Simulation summary

crystal & symmetry & theory & remark & Hill-averaged shear modulus GH [GPa] & Young's modulus E in the Hill approximation [GPa] & elastic stiffness constant C11 [GPa] & elastic stiffness constant C12 [GPa] & elastic stiffness constant C13 [GPa] & elastic stiffness constant C33 [GPa] \\
\hline
CoPdSn2 & P-3m1, trigonal & PET-OMat-S (machine-learned potential) & - & 42.21 & 112.2 & 144.5 & 98.77 & 78.08 & 183.7 \\
RuPt3Ni4Ge4 & P3m1, trigonal & PET-OMat-S (machine-learned potential) & doubtful: it relaxed to a cell whose proportions differ from the given one's by over 8% & 26.76 & 75.20 & 244.4 & 176.1 & 130.4 & 109.1 \\